First-principles data

CaSb2F12, neutral fluorine-site vacancy (site 5 of 6) in a sheet, calculated in a cell of 30 atoms / HSE (remark: doubtful) / conduction band minimum below the vacuum level: 6.45 eV
WMoS3Se, freestanding sheet / r²SCAN (remark: doubtful) / conduction band minimum below the vacuum level: 4.33 eV
hafnium disulfide, titanium atom occupying a hafnium lattice site in a sheet, 25% Ti doping / HSE / conduction band minimum below the vacuum level: 5.24 eV
Pb3Sn3S2Se4 [No. 164], (10-10) slab, 10.9 Å thin film / LDA / conduction band minimum below the vacuum level: 4.44 eV
InGaSeTe, freestanding sheet / GGA-PBEsol (remark: doubtful) / conduction band minimum below the vacuum level: 4.77 eV
silver tantalate [No. 127], (101) slab, 9.6 Å thin film / HSE / conduction band minimum below the vacuum level: 3.58 eV
potassium copper cobalt hydride (K2CuCoH6) [No. 164], (11-20) slab, 5.6 Å thin film / r²SCAN / conduction band minimum below the vacuum level: 1.14 eV
zinc metatitanate [No. 2], (001) slab, 10.0 Å thin film / r²SCAN / conduction band minimum below the vacuum level: 4.17 eV
thallium bismuth telluride (Tl5BiTe4) [No. 12], (110) slab, 8.8 Å thin film / HSE / conduction band minimum below the vacuum level: 3.31 eV
HgZnSeTe [Pmn21], (110) surface, 7.7 Å film / r2SCAN+SOC / conduction band minimum below the vacuum level: 4.07 eV
SnGe3S2Se2 [No. 160], (11-20) slab, 9.8 Å thin film / GGA-PBEsol / conduction band minimum below the vacuum level: 4.09 eV
In4AlP4Sb [Imm2], (100) surface, 8.4 Å film / HSE / conduction band minimum below the vacuum level: 3.75 eV
barium bismuth sulfide (Ba4Bi2S) [No. 12], (110) slab, 8.9 Å thin film / HSE / conduction band minimum below the vacuum level: 2.00 eV
CaFAt [No. 129], freestanding sheet, 1 monolayer / r2SCAN+D4 / conduction band minimum below the vacuum level: 2.04 eV
titanium niobium vanadium oxide (Ti2NbVO8) [No. 44], (010) slab, 9.8 Å thin film / HSE (remark: doubtful) / conduction band minimum below the vacuum level: 5.47 eV
Ge3Si [No. 122], (110) slab, 15.9 Å film with H-terminated surfaces / HSE / conduction band minimum below the vacuum level: 3.23 eV
LaAgInGa intermetallic [No. 216], (110) slab, 5.0 Å thin film / WC / conduction band minimum below the vacuum level: 3.08 eV
hafnium iron germanide (HfFe4Ge6) [No. 121], (001) slab, 13.0 Å thin film / HISS / conduction band minimum below the vacuum level: 4.76 eV
magnesium cadmium oxide (MgCd4O5) [No. 139], (110) slab, 9.3 Å thin film / HSE / conduction band minimum below the vacuum level: 3.97 eV
Cd5S3Te2 [No. 160], (11-20) slab, 4.3 Å thin film / r²SCAN / conduction band minimum below the vacuum level: 3.49 eV
tin zirconium bromide (SnZrBr6) [No. 148], (11-20) slab, 10.2 Å thin film / rMS-RPBEl / conduction band minimum below the vacuum level: 4.36 eV
antiperovskite Sr3GeO [No. 62], (001) slab, 3.5 Å thin film / HSE / conduction band minimum below the vacuum level: 2.30 eV
GaB2As2Sb [Imm2], (100) surface, 3.5 Å film / mBEEF / conduction band minimum below the vacuum level: 3.88 eV
barium copper oxide (Ba3Cu2O5), (010)-oriented film, approximately 8 Å thick, indexed in the ordered unit cell, with Sr on the outermost Ba sites / r²SCAN / conduction band minimum below the vacuum level: 3.19 eV
indium gallium aluminum oxide (InGaAl2O6) [No. 15], (001) slab, 10.4 Å thin film / WC / conduction band minimum below the vacuum level: 5.32 eV
barium molybdenum fluoride (BaMoF6), (11-20)-oriented film, approximately 11 Å thick, indexed in the ordered unit cell, with H on the outermost F sites / HSE / conduction band minimum below the vacuum level: 5.25 eV
Rb3OI [No. 194], (11-20) slab, 11.6 Å thin film / GGA-PBEsol / conduction band minimum below the vacuum level: 1.15 eV
tin germanide (SnGe2) [No. 141], (001) slab, 13.5 Å film with H-terminated surfaces / r2SCAN+D3(BJ)+SOC / conduction band minimum below the vacuum level: 4.09 eV
Ca2AlNbO6 [P21/c], (010) surface, 10.8 Å film / HSE / conduction band minimum below the vacuum level: 2.44 eV
magnesium tungsten oxide (Mg3WO6) [No. 14], (001) slab, 11.3 Å thin film / GGA-PBEsol / conduction band minimum below the vacuum level: 2.78 eV
Be2Zn3Se5 [R3m], (11-20) surface, 5.8 Å film / HSE / conduction band minimum below the vacuum level: 3.55 eV
cadmium tin zinc oxide (CdSnZnO3) [No. 11], (010) slab, 6.6 Å thin film / HISS / conduction band minimum below the vacuum level: 3.35 eV